amorphous InGaZnO4 (cooled at 270 K/ps), Zn atom (bonded to 4 O; 3.63 Å from the defect) at an O vacancy holding one H (charge -1; as H on metal; the missing O was bonded to 1 In, 1 Ga and 2 Zn; nearest metals Ga at 1.9 Å, In at 2.2 Å, Zn at 2.2 Å, Zn at 2.7 Å and Zn at 3.6 Å) by r²SCAN (remark: such values missed their lab check; a learned potential made the glass; it may ionize in a larger cell; metals trap two of the electrons, and in HSE06 such forms are almost never as stable as charge +1; the sign means little, as η is near 1) → quadrupole coupling C_Q of ⁶⁷Zn 15.6 MHz, field-gradient asymmetry η 0.94
amorphous In-Ga-Zn oxide (In:Ga:Zn = 1:3:6), Zn atom (bonded to 4 O; 3.25 Å from the defect) at an O vacancy holding one H (charge +1; as H on metal; the missing O was bonded to 2 In, 1 Ga and 1 Zn; nearest metals In at 1.8 Å, Zn at 2.2 Å, Ga at 2.2 Å, In at 2.5 Å and Zn at 3.4 Å) by HSE06 on r²SCAN geometries (remark: such values missed their lab check; a learned potential made the glass; includes a lasting rearrangement of the glass) → quadrupole coupling C_Q of ⁶⁷Zn 23.0 MHz